hydroxylated m-HfO₂ (001) with bridging OH at 7.6 per nm², recoil ejection of Hf from the surface, kick along the outward normal to the Hf atom, which has 6 Hf-O bonds to the surface and lies 1.70 Å below the highest atom, 1.06 nm² cell at 0 K, one trajectory after a recoil of 12.63 eV, the departing fragment being the kicked atoms with any ligands that hung on them, less any that have broken away; r2SCAN molecular dynamics (remark: may be off, as the trajectory didn't conserve energy well); drag-back force on the escaping fragment at 14.8 fs 6.72 eV/Å; drag-back force on the escaping fragment at 31.3 fs 4.69 eV/Å; drag-back force on the escaping fragment at 50.8 fs 3.72 eV/Å; drag-back force on the escaping fragment at 73.3 fs 3.92 eV/Å; drag-back force on the escaping fragment at 103.3 fs 1.27 eV/Å; drag-back force on the escaping fragment at 145.3 fs -0.71 eV/Å
hydroxylated anatase TiO2(001), with 4.7 terminal OH per nm², recoil ejection of Ti(OH) from the surface, kick along the outward normal to the group Ti(OH) as a whole, which has 4 Ti-O bonds to the surface and whose Ti lies 2.25 Å below the highest atom, 1.28 nm² cell at 0 K, one trajectory after a recoil of 16.73 eV, the departing fragment being the kicked atoms with any ligands that hung on them, less any that have broken away; r2SCAN molecular dynamics; drag-back force on the escaping fragment at 89.22 fs -1.50 eV/Å; drag-back force on the escaping fragment at 107.56 fs -2.42 eV/Å; drag-back force on the escaping fragment at 124.94 fs 4.11 eV/Å
initially bare Al(110), then modified (added Cl: 8.9 per nm²), recoil ejection of AlCl2 from the surface, kick along the outward normal to the group AlCl2 as a whole, which has 2 Al-Cl bonds to the surface and whose Al lies 1.66 Å below the highest atom, 0.90 nm² cell at 0 K, one trajectory after a recoil of 3.123 eV, the departing fragment being the kicked atoms with any ligands that hung on them, less any that have broken away; r2SCAN molecular dynamics (remark: may be off, as the trajectory didn't conserve energy well); drag-back force on the escaping fragment at 251.86 fs 0.98 eV/Å; drag-back force on the escaping fragment at 318.06 fs 1.01 eV/Å; drag-back force on the escaping fragment at 582.97 fs 0.22 eV/Å